Formula & Symmetry & Case & Functional & Result \\
\hline
hexagonal InPdPtLa & P6$_{3}$mc & (10-10) surface plane, film thickness 12.0 Å & r2SCAN+SOC & density of states within about 0.2 eV of the Fermi level 0.574 states/eV per atom \\
tetragonal ZnTi$_{8}$ & I4/mmm & - & DFT (r2SCAN) & density of states within about 0.2 eV of the Fermi level 1.132 states/eV per atom \\
monoclinic TaHf$_{3}$Se$_{8}$ & P2/m & ultrathin sheet, 2L & HSE06+D3(BJ) & density of states within about 0.2 eV of the Fermi level 0.241 states/eV per atom \\
cubic SnIrRuMg & F-43m & - & SG4 & density of states within about 0.2 eV of the Fermi level 0.388 states/eV per atom; mean Fermi velocity 6.574 10⁵ m/s \\